Calculated properties

We ran HSE06 on tetragonal NbFeBa₂O₆ (space group P4/mmm, tetragonal) and found that its computed band-gap energy is 0.00 eV.
We ran SevenNet-l3i5 (machine-learned potential) on orthorhombic MnCuAs (space group Pmm2, orthorhombic) (-0.5% biaxial strain in the (001) plane) and found that its average volume per atom is 14.2 A^3/atom.
When WMoO6 (space group P4mm) (+1.2% biaxial strain in the (001) plane) is calculated with PBE0@PBE, the computed smallest direct gap is 2.390 eV.
We ran PBE on rhombohedral TiMg₂GeS₆ (space group R3, rhombohedral) (remark: doubtful: the gap is so narrow that the bands may be inverted) and found that its CBM effective mass is 0.31 m0.